MoNi4Cu2Pb in I-4m2 by r²SCAN → magnetic moment 0.00 μB/atom
Ag24TcSb7O31F in No. 1 by r²SCAN (remark: the magnetic order is undecided) → magnetic moment 0.05 μB/atom
BaYSnP3 in C2/m, no spin by r²SCAN → atomic volume 27.7 Å^3/atom
nickel copper silicide (Ni2CuSi) in No. 225 by r²SCAN → modulus of rigidity 38 GPa, Young modulus 108 GPa
Th3SbN3 in No. 12 by r²SCAN → atomic volume 21.7 Å^3/atom
BiSbO3 in No. 14 by r²SCAN → modulus of rigidity 25 GPa, Young modulus 58 GPa
RuAsP3 in No. 1 by r2SCAN+rVV10 → modulus of rigidity 107 GPa, Young modulus 259 GPa
Ni9RuCu2 in P-3m1 by r²SCAN → bulk elastic modulus 211 GPa
Cd2SiS4 in Pnma by G0W0 with spin-orbit coupling → calculated electronic band gap 3.10 eV
Zn3Si5N8 in No. 1 by r²SCAN → ΔHf -0.76 eV per atom
SrAl2Te2S2 in No. 166 by r²SCAN → volumetric mass density 3.58 g/cm³, E_coh 4.04 eV per atom
PbBi in Cmcm by HSE06 → calculated electronic band gap 0.00 eV
Ti2CN in P4/mmm, (110) surface by r²SCAN → specific surface energy 1.56 J/m^2
ordered PdTe1.5S0.5 in No. 186 by r2SCAN+rVV10 → ΔHf -0.27 eV per atom
K2BiSbTe4 in No. 166 by r2SCAN+rVV10 → bulk elastic modulus 30 GPa
CdIn3GeN5 in No. 20, (501) face by r²SCAN → specific surface energy 1.59 J/m^2
K7SrAl8O15N in No. 2 by r²SCAN → modulus of rigidity 44 GPa, Young modulus 110 GPa
Hf3Os4Sn intermetallic in No. 123 by r²SCAN → volumetric mass density 17.34 g/cm³, energy relative to competing phases 24 meV per atom, E_coh 7.41 eV per atom, N(EF) 0.02 per eV per atom
RuPt8 intermetallic in No. 129 by r²SCAN → volumetric mass density 20.32 g/cm³, energy relative to competing phases 6 meV per atom, E_coh 5.75 eV per atom, N(EF) 1.60 per eV per atom
NaW3Si6 in P4/mmm by r2SCAN+rVV10 → ΔHf -0.23 eV per atom
nickel tungsten oxide (NiW2O6) in No. 136 by r²SCAN → volumetric mass density 9.03 g/cm³, energy relative to competing phases 53 meV per atom, E_coh 6.20 eV per atom
NiHf8C4S8 in No. 156 by PBEsol → ΔHf -1.23 eV per atom
Sc2Hf3CO2 in P63/mmc by r²SCAN → atomic volume 14.5 Å^3/atom
barium bismuth telluride (Ba5Bi2Te2) in No. 146, neutral missing Te atom (v_{Te}) by r2SCAN+rVV10 → change in total cell magnetization due to one vacancy 0.00 Bohr magnetons